Calculated properties

GaAlP$_2$Te$_4$Se$_4$ [P1] / HSE06 / computed band gap 1.47 eV
Ta2Se3 [P21/m], (110) surface, 11.9 Å film / HSE06 (remark: doubtful: this k-mesh is coarse for a metal) / electron affinity 3.31 eV
Mo$_5$Ti$_2$ [R$\bar{3}$m] / PET-MAD-S 1.6 (machine-learned potential) / formation energy -0.17 eV per atom
LiGeBiTe$_3$ [P3m1] / PBEsol / hole mass (harmonic mean over directions) 0.290 m_e / shear modulus (Hill average) 23.21 GPa / Young's modulus (Hill average) 57.96 GPa / elastic constant C11 77.03 GPa / elastic constant C12 20.95 GPa
In$_5$N$_2$As$_3$ [Cm], C$_\text{N}$, sublattice concentration 1/6 / r2SCAN / density of states within about 0.4 eV of the Fermi level 0.162 states/eV per atom
Pd$_3$As$_2$ [Ibam], (0 1 0) face, 10.2 Å slab / PBEsol / surface energy 0.80 J/m²
Nb2Ru3In [P4/mmm], neutral Ru-on-In antisite, 24-atom cell / optB86b-vdW / density of states within about 0.4 eV of the Fermi level 0.925 states/eV per atom
Zr$_2$Si [I4/mcm], Sb$_\text{Zr}$, sublattice concentration 1/16 / PBEsol / density of states within about 0.4 eV of the Fermi level 0.555 states/eV per atom
InCuS$_2$ [Pna2$_1$] / PBEsol / bulk modulus 75 GPa; vs measured: InCuS2 (chalcopyrite, I-42d): bulk modulus 71.1 GPa
Sn$_2$Cd$_2$Rb$_3$CsTe$_8$ [P222] / PBEsol / electron effective mass 0.31 electron masses
HgAs$_2$ [P$\bar{3}$m1], (10$\bar{1}$1) face, 13.9 Å slab / sX-LDA / computed band gap 0.00 eV
Al$_4$RhYGe$_2$ [R$\bar{3}$m], (11$\bar{2}$0) face, 10.2 Å slab / optB88-vdW / computed band gap 0.00 eV